DFT results

r²SCAN+rVV10 gives a gain peak (mostly the Ge-H stretch of GeH bonded to three Si) in the infrared difference spectrum (after less before, reacting groups only, field normal to the surface, 20 cm-1 line width) of the step H2O(g) → OH* + H* (at the two atoms of one dimer (bare Si and bare Ge)) on otherwise H-covered Si(001)-2×1 (2.4 nm² cell) (remark: the product may have lower forms) a harmonic wavenumber of 2079 cm-1.
DFT-HSE06 gives substitutional F on the O site in the TiN(001)/m-HfO2(010)/TiN(001) MIM stack, O-rich by 3.7 per nm² (4.7 angstrom from the electrode's outer atomic plane at interface no. 1, inside monoclinic HfO2, bonding partners 3 Hf, 9.4×10¹³ per square centimetre) (remark: one site in one model; includes a wider rearrangement of the stack; not checked against measurements) a formation energy at the electrode's Fermi level (against F2 molecules and O2 molecules) of -0.26 eV.
optB88-vdW//rev-vdW-DF2 predicts that the reaction Ir(EtCp)(chd)* → Ir(chd)* + (EtCp)* on Ir(211) precovered with 1.6 (EtCp) per nm² (1.82 nm² cell, chd: 1,3-cyclohexadiene) (remark: the same calculation in rev-vdW-DF2 missed its lab check on clean surfaces' barriers; an adsorbate's ring lies on the surface, and has nearly left its metal; the barrier may be far too high, as the path may not begin at the reactant's lowest pose) has an activation barrier from the adsorbed reactant of 0.90 eV.
ωB97M-V/C-PCM//B3LYP-D4 predicts that the Si–N bond-breaking reaction between H3PO4 and Si(NH2)2(OH)-NHSiH3 (silicon nitride in the cluster approximation) under aqueous conditions (extra explicit waters: 3, etchant: 1 M, mechanism: associative, path: alternative to the lowest found) (remark: this method missed its lab check; ωB97M-V's Si-N barriers are far below those from measured etch rates) has a Gibbs energy barrier at 25 °C (largest rise from the reactants or any minimum reached first) of 55.4 kJ/mol.